When MgPtNiAl (F-43m) is calculated with PET-OMat-S (machine-learned potential), the shear modulus (Hill average) is 32.22 GPa, the Young's modulus (Hill average) is 89.75 GPa, the elastic constant C11 is 147.7 GPa, the elastic constant C12 is 135.3 GPa, the elastic constant C44 is 80.25 GPa and the Poisson's ratio (Hill average) is 0.393.
When ZrSe2 (P2_1/m) is calculated with PET-OMAD-S (machine-learned potential), the shear modulus (Hill average) is 32.03 GPa, the Young's modulus (Hill average) is 83.19 GPa, the Poisson's ratio (Hill average) is 0.298, the longitudinal speed of sound in a polycrystal is 4.249 km/s, the transverse speed of sound in a polycrystal is 2.277 km/s and the elastic Debye temperature is 268.9 K.
When Ag2HgGeS2Te2 (C2) is calculated with DFT-LDA, the shear modulus (Hill average) is 15.71 GPa, the Young's modulus (Hill average) is 42.75 GPa, the Poisson's ratio (Hill average) is 0.361, the longitudinal speed of sound in a polycrystal is 3.321 km/s, the transverse speed of sound in a polycrystal is 1.551 km/s and the elastic Debye temperature is 176.2 K.
We ran PET-OMAD-S (machine-learned potential) on half-Heusler YPtSb and found that its shear modulus (Hill average) is 52.45 GPa, its Young's modulus (Hill average) is 134.8 GPa, its elastic constant C11 is 169.9 GPa, its elastic constant C12 is 71.99 GPa, its elastic constant C44 is 54.91 GPa and its Poisson's ratio (Hill average) is 0.285.
When Ag2PbBr4 (C2/m) is calculated with MACE-MPA-0 (machine-learned potential) (remark: doubtful: the cell is unstable against strain in DFT), the shear modulus (Hill average) is 4.82 GPa, the Young's modulus (Hill average) is 12.95 GPa, the Poisson's ratio (Hill average) is 0.344, the longitudinal speed of sound in a polycrystal is 2.011 km/s, the transverse speed of sound in a polycrystal is 0.980 km/s and the elastic Debye temperature is 100.1 K.
We ran PET-OMat-S (machine-learned potential) on LiHgSBr (P3m1) and found that its shear modulus (Hill average) is 10.16 GPa, its Young's modulus (Hill average) is 27.44 GPa, its elastic constant C11 is 57.35 GPa, its elastic constant C12 is 35.16 GPa, its elastic constant C13 is 15.79 GPa and its elastic constant C33 is 39.96 GPa.
When In5GaP6 (P-4m2) is calculated with PET-MAD-S 1.6 (machine-learned potential), the shear modulus (Hill average) is 33.13 GPa, the Young's modulus (Hill average) is 85.21 GPa, the elastic constant C11 is 117.5 GPa, the elastic constant C12 is 28.17 GPa, the elastic constant C13 is 52.42 GPa and the elastic constant C33 is 96.42 GPa.
We ran SevenNet-0 (machine-learned potential) on Ba4O3F (Pm-3m) and found that its shear modulus (Hill average) is 26.13 GPa, its Young's modulus (Hill average) is 67.97 GPa, its elastic constant C11 is 92.32 GPa, its elastic constant C12 is 39.10 GPa, its elastic constant C44 is 25.81 GPa and its Poisson's ratio (Hill average) is 0.301.